barium gallium selenide BaGa₂Se₄ (P4/nbm, No. 125)
functional: PBE
density: 4.69 g/cm³
energy above competing phases: -45 meV/atom
cohesive energy: 3.62 eV/atom
experiment: BaGa2Se4 (SrAl2Se4 type, Cccm): density = 4.78 g/cm³ (directly measured density)

europium gadolinium oxide EuGd₂O₄ (Cmcm, No. 63)
functional: PBE
density: 8.16 g/cm³
energy above competing phases: 52 meV/atom
cohesive energy: 6.33 eV/atom
states at Fermi level: 0.26 per eV per atom